With DD-r²SCAN + one-dimensional multiphonon theory with HSE06 coupling, we obtain for S at the N position adjacent to a N vacancy in wurtzite gallium(III) nitride (space group P6$_3$mc, No. 186) (overall spin moment 1 μB when the defect charge is +1, 0 μB when it is 0) (remark: such values missed their lab check badly, and real capture can be far faster) an electron-capture cross section of the +1 charge state at 300 K, direct multiphonon process of 1.3e-14 cm².
Calculations on acetylacetone (enol) adsorbed on bare β-Si3N4(10-10) (coverage 0.76 per nm², reacted: split into C5H7O2 (on Si) and H (on N), 1 O-H bond opened) with r²SCAN+rVV10 (remark: not checked against measurements; other products may be lower) yield a ΔE$_{ads}$, reactive, from the gas phase (exothermic < 0) of -5.93 eV.
Calculations on Te at the As position adjacent to a Ga vacancy in zinc-blende gallium(III) arsenide (space group F$\bar{4}$3m, No. 216) (ground-state configuration in each charge state) with HSE (remark: it may have changed its form) yield a strain-induced change in formation energy of the defect in charge state -1 with the Fermi level at the valence band maximum, most favourable orientation, (001) biaxial strain of -2% of -219 meV.
Calculations on K on Al's site in wurtzite AlN (space group P63mc) (charge +1, spin 3/2, about C3v symmetry, nucleus: N with 4 Al at 1.90 to 1.97 Å and 1 K at 2.92 Å, 3.19 Å from the atom with the most spin) with HSE (remark: a state with opposed spins is lower; the ground state is unsure) yield a smallest-magnitude principal value of the ¹⁴N hyperfine tensor of 0.65 MHz, a principal component of A(¹⁴N) with the second-largest magnitude of 0.65 MHz, a largest-magnitude principal value of the ¹⁴N hyperfine tensor of 1.10 MHz and a core-polarization correction to the ¹⁴N Fermi-contact hyperfine coupling of -0.40 MHz.
With RPBE//rev-vdW-DF2, we obtain for the dissociation of adsorbed HCOOH into adsorbed COOH and H on CH$_3$-precovered Ru(0001) (5.9 CH$_3$ per nm²) (1.02 nm² of surface per periodic cell) (remark: not checked against measurements) an energy change of the surface reaction, each species adsorbed on its own of -0.72 eV.
Calculations on O-vacancy defect in a-In-Ga-Zn-O of metal composition In:Ga:Zn = 2:3:1 (atomic) (site-averaged) with DD-PBE0 + transition-state theory with r²SCAN prefactors (remark: a learned potential made the glass; not checked against measurements; leaves out hops that are too fast for the theory, which lowers the mean) yield a common logarithm of the vacancy jump frequency in s⁻¹ over the lowest barrier, charge state +2, at 400 °C of 7.7.
Calculations on the reaction Si2H6* → 2 SiH3* on Si-terminated IrSi(011) (axes b < a < c) precovered with 5.1 F per nm² (1.57 nm² cell) with rev-vdW-DF2 (remark: this method missed its lab check on clean surfaces' barriers; any barrier to entering the layer is left out; only an estimate, as no saddle converged; further bonds break past the saddle) yield a transition-state energy referenced to the vapor-phase reactant of -0.15 eV.
Calculations on the reaction Ru(Me-amd)2(CO)2* → Ru(Me-amd)2(CO)* + CO* on Ru/Si-terminated CsCl-type RuSi(110) (Me-amd: N,N'-dimethylacetamidinate) with rev-vdW-DF2 (remark: the barrier may be too low, as DFT didn't follow the whole path) yield a Ru-C bond length in the transition state (breaking bond) of 2.35 Å, a ν$_{imag}$ of the transition state (magnitude, slab frozen) of 11 cm^-1, a total net Bader charge of the adsorbed species in the TS geometry of -0.22 e and a zero-point energy correction to the forward activation energy of -0.01 eV.
Calculations on CoFe (equiatomic iron-cobalt) (space group Pm$\bar{3}$m, No. 221) (tensile loading in the [110] direction, uniaxial stress state) with RPBE yield a true tensile stress σ at ε = 1% of 2.41 GPa, a true tensile stress σ at ε = 2.5% of 6.01 GPa, a true tensile stress σ at ε = 5% of 11.7 GPa, a true tensile stress σ at ε = 7.5% of 16.6 GPa, a true tensile stress σ at ε = 10% of 20.8 GPa and a true tensile stress σ at ε = 12.5% of 24.5 GPa.
With r²SCAN+rVV10 with HSE06 band edges, we obtain for Ge at the Al position in Al$_4$Sb$_3$As (space group P$\bar{4}$3m, No. 215) (chemically ordered alloy, growth conditions giving the lowest formation energy, Δμ(Ge) = 0 eV, Δμ(Al) = -0.48 eV with respect to elemental Ge and Al) (remark: not checked against measurements) a formation energy at the VBM for charge state +1 of -0.08 eV, a formation energy at the VBM for charge state -1 of 2.55 eV and a defect formation energy with E$_F$ halfway between the VBM and CBM of 0.63 eV.
With r²SCAN, we obtain for Al at the Si position adjacent to an O vacancy in alpha-quartz silicon dioxide (space group P3$_2$21, No. 154) (total spin moment of 0 μB in the +1 charge state and 1 μB in the 0 charge state, with a metastable structure in the 0 charge state) (remark: one charge is never the lowest (negative U); from an extrapolated curve; such values missed their lab check) a Franck–Condon energy E$_{FC}$ in final charge state 0, from the ground-state geometry of initial charge state +1 of 1.88 eV.
Calculations on the reaction Ni(CO)4* → Ni(CO)3* + CO* on Ni-terminated δ-Ni2Si(100) (axes b < a < c) precovered with 3.8 CO per nm² (1.05 nm² of surface per periodic cell) with optB88-vdW//rev-vdW-DF2 (remark: the same calculation in rev-vdW-DF2 missed its lab check on clean surfaces' barriers; the layer rearranges into a higher form than its reference, and a lower one may exist; it may split as it lands; only an estimate, as no saddle converged) yield an E$_a$ from the adsorbed reactant of 0.08 eV.
With HSE06 (partly with r²SCAN force constants) + T-matrix, we obtain for an Al interstitial defect in bixbyite indium sesquioxide (space group Ia$\bar{3}$, No. 206) (defect charge of +3) (remark: not checked against measurements; the defect's scattering is probably a little low; a charged defect's resonance can depend on the cell's size) a lowest frequency of resonant phonon scattering, identified from phase shifts, sharp or broad of 2.0 THz.
With PBEsol on r²SCAN+rVV10 geometries, we obtain for tetragonal PbTiO$_3$:N (N_O at a head-to-tail 90° DW, wall plane (101)) (charge: -1, defect position (nonpolar parent cell): (0.5, 0.5, 0), domain-wall area per defect: 89 Å²) (remark: not checked against measurements; the periodic cell distorts the wall's potential step; uncorrected for its images' field, which can attract the wall) a domain-wall binding energy of the defect (positive = bound) of 0.006 eV and an absolute energy difference between the two domains of 0.048 eV.
Calculations on SiH3(NMe2) adsorbed on bare tetragonal W2N(001), of the β-Mo2N type (coverage 0.68 per nm², reacted: split into SiC2H6N (on W) and 3 × H (on W), 3 Si-H bonds opened) with rev-vdW-DF2 (remark: the same calculation in r2SCAN+rVV10 missed its lab check; the surface is metastable, as it has a lower form; other products may be lower) yield a ΔE$_{ads}$, reactive, from the gas phase (exothermic < 0) of -3.87 eV.
Calculations on an In atom (bonded to 4 O; to 5 O without the defect; 2.54 Å from the defect) at an O vacancy holding one H (charge +1; as H on metal; the missing O was bonded to 1 In, 1 Ga and 2 Zn; nearest metals Ga at 1.8 Å, Zn at 2.0 Å, In at 2.5 Å, Zn at 2.6 Å and Ga at 3.2 Å) in non-crystalline In–Ga–Zn oxide with [In]:[Ga]:[Zn] = 1:1:4 with r²SCAN (remark: such values missed their lab check, which had only other elements; a learned potential made the glass) yield a ¹¹⁵In NQCC (C_Q) of 266 MHz and a quadrupolar asymmetry parameter η$_Q$ of 0.43.